Computed values

- YSc₅Ni₄ (P4/mmm): r2SCAN ΔHf -0.34 eV/atom
- K₂NaAlH₆ (Fm-3m): r2SCAN ΔHf -0.34 eV/atom